wurtzite GaN (P63mc), Ag on Ga's site, charge +1, spin 3/2, about C3v symmetry, nucleus: N with 4 Ga at 1.93 to 1.96 Å, 4.93 Å from the atom with the most spin, mean of 6 alike
functional: DFT-HSE06
PAW-sphere p spin population of the atom: 0.025 electrons

pristine Ta(110), band of the bend of CH bonded to two C and Ru (mixed with the C-C stretch of CH bonded to two C and Ru; the highest in wavenumber of 6 such; 2 modes per cell) at the reacting site after the step RuCp2 → Ru(C5H5)* + C5H5*, computational cell 1.2 nm² in area
functional: r²SCAN+rVV10
remark: the product may have lower forms
band composition (share of the assigned motion): 59 %

C$_2$H$_2$(ads) → CHC(ads) + H(ads) on the Rh(100) surface
functional: optB88-vdW//rev-vdW-DF2
remark: not checked against measurements
energy change of the surface reaction, each species adsorbed on its own: 0.17 eV

interstitial Ti in amorphous Si$_4$O$_5$N$_2$, Fermi energy at midgap
functional: DD-PBE0 on r²SCAN geometries
remark: not checked against measurements; a learned potential made the glass; no lower charge was tried
most stable charge state: 1 e

Hf$_{0.5}$Zr$_{0.5}$O$_2$-on-SiO$_2$ dielectric stack on the (001) surface of silicon, Hf atom (bonded to 6 O at 1.97 to 2.41 Å; 4.3 Å from the defect's centre; 0.7 Å into the amorphous SiO2 from the SiO2/Hf0.5Zr0.5O2 interface nearest the channel's lower face) at interstitial H (charge +1; 2.8 Å into the amorphous SiO2 from the SiO2/Hf0.5Zr0.5O2 interface nearest the channel's lower face) in a stack
functional: r²SCAN ΔSCF on HSE06 geometries
remark: atoms' shifts narrowly missed their lab check; one small model of the interface; without the defect, a final state kept from drawing electrons into an empty level; a final state kept from drawing electrons into an empty level; the frozen core made Hf's shifts 21% too large in test molecules
Hf 4f core-level shift (CLS) referenced to the same atom in the defect-free cell: 0.36 eV

palladium (Fm-3m, cubic), I bound to a monovacancy, exposed to HI and H$_2$ at 1 bar each, equilibrium vacancy population, compound formation suppressed
functional: r²SCAN+rVV10 on rescaled r²SCAN geometries
remark: not checked against measurements; run without spin, though r2SCAN would give the crystal moments
log10 of the iodine solubility (atoms per host atom) at 100 °C: -10.3
log10 of the iodine solubility (atoms per host atom) at 400 °C: -7.8
log10 of the iodine solubility (atoms per host atom) at 800 °C: -6.5

SiO$_2$(101) (α-cristobalite, 4.9 single silanols/nm²), band of the rock of CH3 bonded to N (mixed with the antisymmetric N-C stretch of CH3 bonded to N; the 3rd highest in wavenumber of 3 such; 2 modes per cell) at the reacting site after the step Hf-O-H* + Hf(NMe2)4 → Hf-O-Hf(NMe2)3* + HNMe2 (earlier: HfCl4 binds at O-H and loses Cl as HCl, then H2O replaces the grafted group's Cl with OH, releasing HCl (three times)), computational cell 1.6 nm² in area
functional: r²SCAN+rVV10
remark: not checked against measurements; the product may have lower forms
infrared intensity per cell for polarization perpendicular to the surface: 8.4 km/mol

gas-phase protolysis Rh(EtCp)(cod) + HCOOH → Rh(HCOO)(cod) + EtCpH, EtCpH: 1-ethylcyclopentadiene, cod: 1,5-cyclooctadiene
functional: transition-state theory with Eckart tunneling on PBE0-D3(BJ)//ωB97X-D3(BJ)
remark: the same calculation in ωB97M-V missed its lab check on rates; part of the path wasn't followed, so the barrier may be higher
log₁₀ of the rate coefficient in cm³ molecule⁻¹ s⁻¹ at 100 °C in the high-pressure limit: -27.9
log₁₀ of the rate coefficient in cm³ molecule⁻¹ s⁻¹ at 200 °C in the high-pressure limit: -25.3
log₁₀ of the rate coefficient in cm³ molecule⁻¹ s⁻¹ at 300 °C in the high-pressure limit: -23.5
log₁₀ of the rate coefficient in cm³ molecule⁻¹ s⁻¹ at 400 °C in the high-pressure limit: -22.2